Within r2SCAN on HSE06 geometries, the vacancy–hafnium complex (VO–HfAl) in theta-alumina (space group C2/m) (charge 0, spin 1/2, on the Al site with 6 O at a mean 1.93 Å and the O site with 3 Al at a mean 1.79 Å, about Cs symmetry, nucleus: O with 3 Al at 1.78 to 1.87 Å, 3.95 Å from the atom with the most spin, mean of 2 alike) is found to have a ¹⁷O quadrupole coupling constant of 2.69 MHz and a site spin magnetisation (Voronoi-cell integration) of 0.000 electrons.
The lanthanum–carbon complex (LaZr–CO) in baddeleyite (zirconia) (charge 0, spin 1/2, on the O site with 4 Zr at a mean 2.21 Å, about C1 symmetry, nucleus: O with 3 Zr at 2.03 to 2.16 Å, 4.55 Å from the atom with the most spin) was studied in r2SCAN on HSE06 geometries, where its ¹⁷O quadrupole coupling constant equals -0.77 MHz and its site spin magnetisation (Voronoi-cell integration) equals 0.016 electrons.
W on Hf's site in HfO2 (space group Pca21) (charge -1, spin 3/2, about C1 symmetry, nucleus: O with 2 Hf at 2.01 to 2.11 Å and 1 W at 2.07 Å, 2.07 Å from the atom with the most spin) was studied in PBEsol on HSE06 geometries (remark: the electron may be partly the host's own; the sign means little, as η is near 1), where its ¹⁷O quadrupole coupling constant equals -2.36 MHz.
Within DD-PBE0 on HSE06 geometries, Al on Si's site next to F on O's site in HfSiO4 (space group I41/amd) (charge -1, spin 1/2, about Cs symmetry, nucleus: O with 1 Si at 1.60 Å and 2 Hf at 2.14 to 2.18 Å, 2.14 Å from the atom with the most spin) (remark: this charge is never the stable one; the sign means little, as η is near 1) is found to have a ¹⁷O quadrupole coupling constant of 2.85 MHz.